formula	space group	system	functional	remark	result	experiment
Ge₃SiSn₄	Cm, no. 8	-	DFT-PBEsol	-	formation energy 0.05 eV per atom	-
Na3As-type lithium phosphide	-	germanium substitutional on phosphorus (Ge_P), 5.56% Ge-doped, under +2% (0001) epitaxial strain	DFT-PBEsol	doubtful: the moment doesn't fit the electron count, so bands are partly filled on this k-mesh	net spin moment of the cell 0.564 μB; largest spin moment on one atom 0.092 μB	-
FeMn₂Ni(1 1 0) surface	P4/mmm, no. 123	film thickness 4.0 Å	DFT-PBEsol	-	surface energy 2.53 J/m²	-
Fe₂As (diiron arsenide)	P4/nmm, no. 129	copper substitutional on iron (Cu_Fe) (12-fold site), 1 out of 16	SevenNet-l3i5 (machine-learned potential)	-	substitution energy 0.54 eV	-
B6P	R-3m	neutral P vacancy, 28-atom cell	DFT-PBE	-	mean outward shift of the defect site's first shell of neighbours 0.037 Å; largest shift of a host atom 0.050 Å	-
PbSi(112̄0) surface	P6₃mc, no. 186	film thickness 4.4 Å	PBE+D3(BJ)	-	electron affinity 4.18 eV	-
hcp lutetium(0001) surface	-	film thickness 16.4 Å	DFT-PBEsol	-	density of states within about 0.2 eV of the Fermi level 2.160 states/eV per atom	-
PtSSe₃Ti	P3m1, no. 156	neutral selenium vacancy (V_Se) (site 3 of 3), simulation box of 24 atoms	rev-vdW-DF2	-	density of states within about 0.4 eV of the Fermi level 0.380 states/eV per atom	-
BiSbSe₂Te	-	silicon substitutional on antimony (Si_Sb) in a sheet, 1 out of 7	DFT (r2SCAN)	doubtful	ionization potential 4.91 eV	-
AsPTa₂	P6̄m2, no. 187	-	DFT (r2SCAN)	-	formation energy -0.83 eV per atom	-
Cd₃Se₄Zn	P4̄3m, no. 215	antimony substitutional on selenium (Sb_Se), 1 out of 16	vdW-DF-C09	doubtful: it includes the strain energy of another functional's geometry	substitution energy 2.39 eV	-
Al₅As₃P₂(1 0 0) surface	Imm2, no. 44	film thickness 7.9 Å	DFT (r2SCAN)	-	ionization potential 5.82 eV	-
rhombohedral iron(III) fluoride	R3̄c, no. 167	neutral iron vacancy (V_Fe), simulation box of 32 atoms	HSE03	not the ground state; doubtful	calculated gap between filled and empty levels 2.009 eV; net spin moment of the cell 32 μB; largest spin moment on one atom 4.402 μB	-
FeB-type TiSi	Pnma	neutral Ti vacancy, 32-atom cell	DFT (r2SCAN)	-	density of states within about 0.4 eV of the Fermi level 0.455 states/eV per atom	-
C₅WZr₄	R3̄m, no. 166	-	DFT (r2SCAN)	-	density of states within about 0.4 eV of the Fermi level 0.216 states/eV per atom	-
Pt₃Ru₅	Pmm2, no. 25	-	DFT-PBE	-	density of states within about 0.4 eV of the Fermi level 1.195 states/eV per atom	-
NbS₂Se₂W	P6̄m2, no. 187	tantalum substitutional on niobium (Ta_Nb), 1 out of 4	PBE+D3(BJ)	-	lattice constant a 3.275 Å; lattice constant c 12.39 Å; mean distance from the doped site to its 6 nearest neighbours 2.564 Å; change in volume per atom 0.161 %	-
GeO₄Sn(1 0 0) surface	P4̄2₁m, no. 113	film thickness 6.9 Å	DFT-PBEsol	-	electron affinity 6.24 eV	-
MoNb	Cmmm, no. 65	-	DFT-PBEsol	-	density of states within about 0.2 eV of the Fermi level 0.634 states/eV per atom; mean Fermi velocity 7.566 10⁵ m/s	-
AlBN2	P-4m2	neutral Al vacancy, 32-atom cell, from the pure elements	MACE-MPA-0 (machine-learned potential)	-	formation energy 4.73 eV	-
NbSi₆Ta₂	C222, no. 21	neutral niobium vacancy (V_Nb), pure-element reservoirs, 36-atom supercell	DFT-PBEsol	-	formation energy 3.93 eV	-
AlInN₃Sc	Cc, no. 9	-	r2SCAN+rVV10	doubtful: it includes the strain energy of another functional's geometry	energy of mixing from ScIn2N3 and ScAl2N3 in the Cc structure 25.95 meV/atom	-
HfSiSe (hafnium silicon selenide)	P4/nmm, no. 129	(1 0 0) surface, film thickness 8.9 Å	revPBE	-	work function 4.61 eV	-
L12-ordered Fe₃Pt	-	-	DFT-PBEsol	-	net magnetic moment 2.11 μB per atom	saturation moment per atom 2.24 μB (Cu3Au type, 0 K, ordered state)